{"compound": "Cu2ZnO4", "space_group": "Pbcm", "method": "DFT-r2SCAN", "average electron effective mass [m_e]": 0.98}
{"compound": "β-zinc orthoarsenite", "method": "DFT-r2SCAN", "average electron effective mass [m_e]": 1.70}
{"compound": "Pb(AsF₆)F", "space_group": "P1̄", "method": "r2SCAN+rVV10", "average electron effective mass [m_e]": 1.10}
{"compound": "Ba₄Sb₄Se₁₁", "space_group": "Pnnm", "method": "r2SCAN+rVV10", "average electron effective mass [m_e]": 1.80}
{"compound": "RuPSe", "space_group": "P2₁/c", "method": "DFT-r2SCAN", "average electron effective mass [m_e]": 1.30}
{"compound": "BaSnBr6", "space_group": "C2/m", "method": "r2SCAN+rVV10", "average electron effective mass [m_e]": 0.28}
{"compound": "Tl₃HgCd₂F₉", "space_group": "P3̄m1", "method": "DFT-r2SCAN", "average electron effective mass [m_e]": 1.20}
{"compound": "C₁₂H₁₈Br₄", "space_group": "Cc", "method": "r2SCAN+rVV10", "average electron effective mass [m_e]": 4.60}
{"compound": "Ca2MnGaS5", "space_group": "Cmc21", "method": "DFT-r2SCAN", "average electron effective mass [m_e]": 1.00}
{"compound": "Mg₁₄MnVO₁₆", "space_group": "P4/mmm", "method": "r2SCAN+U", "average electron effective mass [m_e]": 0.37}
{"compound": "Co₃B₇O₁₃I", "space_group": "R3c", "method": "r2SCAN+U", "average electron effective mass [m_e]": 29.00}
{"compound": "RbMgSn", "space_group": "C2/m", "method": "DFT-r2SCAN", "average electron effective mass [m_e]": 0.57}
{"compound": "pachnolite (NaCaAlF₆·H₂O)", "method": "DFT-r2SCAN", "average electron effective mass [m_e]": 0.56}
{"compound": "PtScF₇", "space_group": "P2₁/c", "method": "DFT-r2SCAN", "average electron effective mass [m_e]": 4.80}
{"compound": "Ca₂YNpO₆", "space_group": "R3", "method": "DFT-r2SCAN", "average electron effective mass [m_e]": 16.00}
{"compound": "BaAc2PtO5", "space_group": "P4/mbm", "method": "DFT-r2SCAN", "average electron effective mass [m_e]": 0.75}
{"compound": "LaAcO2Te", "space_group": "I4mm", "method": "DFT-r2SCAN", "average electron effective mass [m_e]": 0.67}
{"compound": "Na4Fe2O5", "space_group": "P21/c", "method": "r2SCAN+U", "average electron effective mass [m_e]": 0.77}
{"compound": "Ba₈Al₁₀O₅(BO₃)₁₂", "space_group": "P1̄", "method": "DFT-r2SCAN", "average electron effective mass [m_e]": 0.56}
{"compound": "K₃Nd₂HoO₆", "space_group": "C2/m", "method": "DFT-r2SCAN", "average electron effective mass [m_e]": 0.72}
{"compound": "K₃CmSi₂O₇", "space_group": "P6₃/mmc", "method": "DFT-r2SCAN", "average electron effective mass [m_e]": 0.57}
{"compound": "BaGeS₃", "space_group": "P2₁/c", "method": "r2SCAN+rVV10", "average electron effective mass [m_e]": 0.96}
{"compound": "Pr₅Ta₂O₁₂", "space_group": "C2/m", "method": "DFT-r2SCAN", "average electron effective mass [m_e]": 4.30}
{"compound": "Na₃BiHg₂O₆", "space_group": "C2/m", "method": "DFT-r2SCAN", "average electron effective mass [m_e]": 0.31}
{"compound": "Li(H2SO4)3(HSO4)", "space_group": "P1", "method": "r2SCAN+rVV10", "average electron effective mass [m_e]": 0.58}
{"compound": "AlRhF₆", "space_group": "R3̄", "method": "DFT-r2SCAN", "average electron effective mass [m_e]": 6.30}
{"compound": "C₄H₈N₂NiO₆", "space_group": "P2₁/c", "method": "r2SCAN+U+rVV10", "average electron effective mass [m_e]": 6.30}
{"compound": "RbVOBr4", "space_group": "C2", "method": "r2SCAN+rVV10", "average electron effective mass [m_e]": 4.30}
{"compound": "C₁₀H₁₀O₂", "space_group": "P1̄", "method": "r2SCAN+rVV10", "average electron effective mass [m_e]": 5.30}
{"compound": "PbZnIn₂O₆", "space_group": "R3", "method": "DFT-r2SCAN", "average electron effective mass [m_e]": 0.17}
{"compound": "ScH₂I₃", "space_group": "P6₃/mmc", "method": "r2SCAN+rVV10", "average electron effective mass [m_e]": 0.91}
{"compound": "Ni3V2Se8", "space_group": "Pbam", "method": "DFT-r2SCAN", "average electron effective mass [m_e]": 1.30}